[r2SCAN] cubic Pd2ZrGa in Fm-3m, cubic: calculated density = 9.39 g/cm3, DOS at the Fermi level = 0.65 per eV per atom
[r2SCAN+U] tetragonal Ca2FeO4 in I4/mmm, tetragonal: calculated density = 4.00 g/cm3, DOS at the Fermi level = 0.086 per eV per atom
[PBE] LaIrTe in P213: calculated density = 9.50 g/cm3, E_hull (compound itself excluded from the hull) = 267 meV atom⁻¹, cohesive energy of the solid = 5.52 eV/atom, DOS at the Fermi level = 0.01 per eV per atom
[r2SCAN+U+rVV10] trigonal CoReCl6 in P312, trigonal: calculated density = 4.09 g/cm3